First-principles data

PBE predicts that a neutral nitrogen interstitial in β-N4Si3 (28-atom host supercell) has a net spin magnetisation per cell of 1 μ_B and a largest on-site spin moment of 0.740 μ_B.
WC predicts that the (100) surface of SrPd2As2 (space group P4/nmm) (4.5 Å film) (remark: doubtful: it includes the strain energy of another functional's geometry) has a surface formation energy of 0.9 J/m^2.
PET-OMat-S (machine-learned potential) gives the (11-20) surface of InGaNAs (space group P3m1) (3.7 Å film) a surface formation energy of -0.1 J/m^2.
PET-OMat-S (machine-learned potential) predicts that a neutral H interstitial in Si7C (space group P-43m) (32-atom cell, Si-rich) has a formation enthalpy of 0.2 eV.
SCAN predicts that strontium incorporated on the sodium sublattice in CrNaO2 (space group C2/m, #12) (1 out of 8) (remark: doubtful: it includes the strain energy of another functional's geometry) has a substitutional energy of 1.2 eV.
MACE-MPA-0 (machine-learned potential) gives germanium incorporated on the phosphorus sublattice (site 1 of 4) in Cu4P10Sn (space group R3m, #160) (1 out of 20) a substitutional energy of 0.5 eV.
LDA gives the (001) surface plane of SSe (space group P4/mmm, #123) (d_slab = 13.7 Å) an average nearest-neighbour interatomic distance of 2.582 angstrom, a geometric slab thickness excluding atomic radii of 10.65 angstrom and a minimum distance between any two atoms of 2.483 angstrom.
PBEsol gives a slab cut parallel to the (100) plane of PbSnTe4Tl2 (thickness ≈ 7 Å, indexed as {0001} in the underlying hexagonal cell, In substituted for the outermost Tl) an average nearest-neighbour interatomic distance of 2.935 angstrom, a vertical height h between the lowest and highest atoms of 5.809 angstrom and a nearest-neighbor distance between a substituted site and the rest of the film of 2.831 angstrom.
PBEsol predicts that Pb substituting for Al in Ga3AlO6 (space group R3) (1 in 4) has a largest on-site spin moment of 0.207 μ_B.
PBEsol gives a neutral vacant barium site in BaSr3 (space group Fm-3m, #225) (Ba-rich case, periodic cell with 32 atoms) a formation enthalpy of 0.9 eV.
rSCAN predicts that a sheet of Al2SeS has an ionisation energy of 6.4 eV.
PBEsol+D3(BJ) gives chlorine incorporated on the selenium sublattice in Mg4SeTe3 (space group P-4m2, #115) (1 out of 4) (remark: doubtful) a net spin magnetisation per cell of 0.095 μ_B and a largest on-site spin moment of 0.012 μ_B.
PBE gives the (110) surface plane of Heusler Co2FeIn (space group Fm-3m, #225) (d_slab = 6.2 Å) a work function φ of 4.4 eV.
PBEsol gives GeSb2Se4 (space group R-3m, #166) a near-Fermi-level density of states (DOS, window half-width ≈ 0.4 eV) of 0.418 states/eV per atom.
PBEsol predicts that the (001) surface of ThSb (space group Fm-3m) (18.9 Å film) has a theoretical bandgap of 0.0 eV.
PBE predicts that the (010) surface plane of Hf3O8Zr (space group Immm, #71) (d_slab = 10.3 Å) has a CBM depth below vacuum of 4.4 eV.